DFT results

(100) Ca₅Ge₃O₁₁ surface (P1̄), terminated by 2 O, with Ca (out of CaGe), Ge (out of CaGe) and 2 O beneath by DFT (r2SCAN) -> position of filled surface states above the valence band edge 0.21 eV, energy separation of unfilled surface states below the conduction-band bottom 0.12 eV, average surface stress (f_xx + f_yy)/2 (positive in tension) 0.4 N/m
(001) YTaO₄ surface (P2₁/c), O-terminated, with O and YTa beneath by DFT (r2SCAN) -> position of filled surface states above the valence band edge 0.18 eV, average surface stress (f_xx + f_yy)/2 (positive in tension) 0.7 N/m
(111̄) NaMnGe₂O₆ surface (C2/c), NaO-terminated, with Ge beneath by r²SCAN+U -> position of filled surface states above the valence band edge 0.24 eV, average surface stress (f_xx + f_yy)/2 (positive in tension) 0.2 N/m
(100) Zn₃(BO₃)₂ surface (P1̄), terminated by half a layer of Zn₂O₄, with Zn beneath by DFT (r2SCAN) -> position of filled surface states above the valence band edge 0.58 eV, average surface stress (f_xx + f_yy)/2 (positive in tension) -0.1 N/m
(100) Ba₃Zr₂O₇ surface (I4/mmm), Ba₃Zr₂O₇-terminated, with Ba₃Zr₂O₇ beneath by DFT (r2SCAN) -> position of filled surface states above the valence band edge 0.62 eV, average surface stress (f_xx + f_yy)/2 (positive in tension) 1.5 N/m
(010) Ba₄InNbO₈ surface (Cmmm), O-terminated, with Ba₂O beneath by DFT (r2SCAN) -> position of filled surface states above the valence band edge 0.26 eV, average surface stress (f_xx + f_yy)/2 (positive in tension) 1.4 N/m
(010) Na₂RuO₃ surface (C2/c), terminated by half a layer of Na₂Ru₂, with 2 O beneath by DFT (r2SCAN) -> position of filled surface states above the valence band edge 0.25 eV, energy separation of unfilled surface states below the conduction-band bottom 0.18 eV, average surface stress (f_xx + f_yy)/2 (positive in tension) 0.1 N/m
(100) Sr₄Hf₃O₁₀ surface (I4/mmm), Sr₄Hf₃O₁₀-terminated, with Sr₄Hf₃O₁₀ beneath by DFT (r2SCAN) -> position of filled surface states above the valence band edge 0.42 eV, energy separation of unfilled surface states below the conduction-band bottom 0.62 eV, average surface stress (f_xx + f_yy)/2 (positive in tension) 1.6 N/m